Calculated properties

Y8As4PSe3 (R-3m, no. 166), neutral Se on the As site (site 2 of 2), 32-atom supercell by optPBE-vdW → density of states within about 0.4 eV of the Fermi level 0.327 states/eV per atom
SrPd2Al (R-3m), (11-20) surface, 8.7 Å film by DFT-PBEsol → density of states within about 0.2 eV of the Fermi level 0.518 states/eV per atom
Nb2RhCo2 (P4/mbm, no. 127), Ag substitutional on Rh, 1 of 6 replaced by r2SCAN+rVV10 → substitution energy 1.13 eV
Ag4CuIn (Amm2, no. 38), (010) slab, 7.4-Å-thick slab by hybrid DFT (HSE06) (remark: doubtful) → work function 4.01 eV
Si3C (R3, no. 146), neutral missing Si atom (site 1 of 5), 48-atom supercell by optB88-vdW (remark: doubtful: a label or description may not fit the structure that was computed) → calculated widest gap near the Fermi level 0.491 eV, calculated gap between filled and empty levels 0.000 eV
Cs2AuAs (Cmcm, no. 63) by PET-OMat-S+D3(BJ) (machine-learned potential) → volume 35.9 Å³/atom
Ba2Pt3Zn6 (P-62m) by PET-MAD-S 1.6 (machine-learned potential) → shear modulus (Hill average) 21.91 GPa, Young's modulus (Hill average) 58.25 GPa, elastic constant C11 103.0 GPa, elastic constant C12 49.61 GPa, elastic constant C13 34.81 GPa, elastic constant C33 77.45 GPa
Fe2Co4PdPt5 (Cm, no. 8) by SevenNet-l3i5 (machine-learned potential) (remark: doubtful: the cell and its end members may not have kept one structure) → energy of mixing from FeCo2Pd3 and FeCo2Pt3 in the P3m1 structure -11.89 meV/atom
Y4Ag (I4/m) by DFT (r2SCAN) → density of states within about 0.4 eV of the Fermi level 1.249 states/eV per atom
Mo3B4 (Immm, no. 71) by DFT (LDA) → density of states within about 0.4 eV of the Fermi level 0.422 states/eV per atom
Mo2Ir3Rh3 (P-6m2, no. 187) by HISS → density of states within about 0.4 eV of the Fermi level 0.540 states/eV per atom
TiNb2Sb (P42/mmc), Sn substituting for Sb, 1 in 8 by r2SCAN+rVV10 → density of states within about 0.4 eV of the Fermi level 1.028 states/eV per atom